Calculated properties

Task: estimate the r²SCAN result for the (331) surface of Heusler Cu2TiIn (Fm-3m).
Answer: work function 4.59 eV

Q: What does r²SCAN give for the (31-1) face of Ta2Nb2C3 (C2/m)?
A: The work function is 3.71 eV.

Q: What does r²SCAN give for the (10-10) face of Zr2SnN (P63/mmc)?
A: The work function is 3.35 eV.

Q: What does r²SCAN give for the (10-10) face of Sc2BiSe (P63/mmc)?
A: The work function is 3.94 eV.